First-principles data

Task: estimate the PBEsol, for the best-conducting or the mean polarisation result for CuZn (space group P2₁3, cubic) (wavelength: 633, thickness: 10).
Answer: lowest plasmon energy ħω_p (highest-conductivity or averaged polarization) 12.50 eV

Task: estimate the DFT (r2SCAN) result for NaTaH4 (space group R-3m).
Answer: ΔEf -0.2 eV atom⁻¹